First-principles data

a-Si₃N₄ surface bearing 4.3 NH₂ groups and 4.3 NH groups per nm², reaction Ru(dmbd)(CO)3 → Ru(dmbd)(CO)2* + CO (Ru(dmbd)(CO)3 = tricarbonyl(2,3-dimethylbutadiene)ruthenium) at a full inhibitor layer of butanal (bound by butanal → C4H8O*; 0.9 per nm²), 1.16 nm² cell by optB88-vdW//r2SCAN+rVV10 (remark: not checked against measurements; from a constrained structure, not a true saddle; its edge-sharing tetrahedra may be unusually reactive; one patch of a glass that a learned potential made; the constraint may raise the top; the slab has a lower form; the true top may be higher) → transition-state energy relative to the separated reactants 0.91 eV, energy barrier with respect to the adsorbed state 1.89 eV, ΔETS, inhibited minus uninhibited surface, each at its best site 0.15 eV
Ru (0001), bare, reaction Hf(NMe2)4 → C8H23HfN4* + H* (by C-H scission; Hf(NMe2)4 = tetrakis(dimethylamido)hafnium) at a full inhibitor layer of methanesulfonic acid (bound by MeSO3H → CH3SO3* + ½ H2; 5.7 per nm²), 1.57 nm² cell by rev-vdW-DF2//r2SCAN+rVV10 (remark: not checked against measurements; an inhibitor lifts off the surface, over an unknown barrier; includes a rearrangement of the surface; the inhibitors move aside, over an unknown barrier) → transition-state energy relative to the separated reactants 0.24 eV, energy barrier with respect to the adsorbed state 0.82 eV, ΔETS, inhibited minus uninhibited surface, each at its best site 3.07 eV
non-crystalline HfO₂ with 6.7 surface OH groups per square nanometer, reaction O-H* + Hf(NMe2)4 → O-Hf(NMe2)3* + HNMe2 (Hf(NMe2)4 = tetrakis(dimethylamido)hafnium) at a full inhibitor layer of aniline (bound by aniline + OH* → C6H6N* + H2O; 4.2 per nm²), 1.19 nm² cell by HSE06-D3(BJ)//r2SCAN+rVV10 (remark: not checked against measurements; a surface atom is drawn up, over an unknown barrier; an unconfirmed saddle; one patch of a glass that a learned potential made) → transition-state energy relative to the separated reactants 1.81 eV, energy barrier with respect to the adsorbed state 2.60 eV, ΔETS, inhibited minus uninhibited surface, each at its best site 3.86 eV
bare W(110), reaction MoF6 → MoF5* + F* at a full inhibitor layer of 3-hexyne (bound by hexyne → C6H9* + ½ H2; 3.4 per nm²), 1.48 nm² cell by r2SCAN+rVV10 (remark: not checked against measurements; from a constrained structure, not a true saddle; its electronic state is in doubt) → transition-state energy relative to the separated reactants -0.99 eV, ΔETS, inhibited minus uninhibited surface, each at its best site 2.25 eV
bare TiN(100), reaction Ru(tmm)(CO)3 → Ru(tmm)(CO)2* + CO* (Ru(tmm)(CO)3 = tricarbonyl(trimethylenemethane)ruthenium) at a full inhibitor layer of ethanethiol (bound by EtSH → C2H5S* + ½ H2; 5.0 per nm²), 1.78 nm² cell by optB88-vdW//r2SCAN+rVV10 (remark: not checked against measurements; a higher saddle may lie on the way; from a constrained structure, not a true saddle) → transition-state energy relative to the separated reactants 1.32 eV, ΔETS, inhibited minus uninhibited surface, each at its best site 1.89 eV
Cu (111), bare, reaction HfCl4 → HfCl3* + Cl* at a full inhibitor layer of (dimethylamino)dimethyl(octyl)silane (bound by SiMe2(nOct)(NMe2) → SiC12H28N* + ½ H2; 1.3 per nm²), 1.48 nm² cell by r2SCAN+rVV10 (remark: not checked against measurements; the inhibitors move aside, over an unknown barrier; the top may be a constrained point on the way into the layer) → transition-state energy relative to the separated reactants 0.14 eV, ΔETS, inhibited minus uninhibited surface, each at its best site 1.25 eV
non-crystalline SiO₂ with 4.1 surface OH groups per square nanometer, reaction [C2H3O2]* + HfCp2Cl2 → Cl* + [C2H3O2]Hf(C5H5)2Cl (HfCp2Cl2 = dichlorobis(cyclopentadienyl)hafnium) at a full inhibitor layer of acetic acid (bound by AcOH + OH* → C2H3O2* + H2O; 3.4 per nm²), less one molecule per cell,, 1.45 nm² cell by ωB97M-V//r2SCAN+rVV10 (remark: not checked against measurements; one patch of a glass that a learned potential made; the slab has a lower form) → transition-state energy relative to the separated reactants 1.31 eV, energy barrier with respect to the adsorbed state 2.38 eV, ΔE, separated reactants → adsorbed products -0.26 eV, reaction energy between isolated reactants and isolated products 0.48 eV
amorphous Al2O3 with 7.2 OH per nm², reaction O-H* + MoF6 → O-MoF5* + HF at a full inhibitor layer of (dimethylamino)trimethylsilane (bound by SiMe3(NMe2) + H* → SiC3H9* + C2H7N; 2.7 per nm²), less one molecule per cell,, 1.11 nm² cell by optB88-vdW//r2SCAN+rVV10 (remark: not checked against measurements; one patch of a glass that a learned potential made; the slab has a lower form) → transition-state energy relative to the separated reactants -0.30 eV, energy barrier with respect to the adsorbed state 0.66 eV, ΔETS, inhibited minus uninhibited surface, each at its best site 0.63 eV, ΔE, separated reactants → adsorbed products -1.59 eV, reaction energy between isolated reactants and isolated products -1.21 eV
Mo (110), bare, reaction [C5H7O2]* + Mo(CO)6 → [C5H7O2]Mo(CO)5* + CO at a full inhibitor layer of acetylacetone (enol) (bound by Hacac → C5H7O2* + ½ H2; 3.3 per nm²), 1.54 nm² cell by rev-vdW-DF2//r2SCAN+rVV10 (remark: not checked against measurements; an unconfirmed saddle) → transition-state energy relative to the separated reactants 1.91 eV, energy barrier with respect to the adsorbed state 2.28 eV